Calculated properties

Task: estimate the r2SCANh result for InBi₁₆AgLu₁₄O₄₈ (P1, no. 1).
Answer: calculated band-gap energy 1.85 eV

Task: estimate the HSE result for Ba4Sr4Y4Al3SiO17N2F (P1).
Answer: calculated band-gap energy 4.24 eV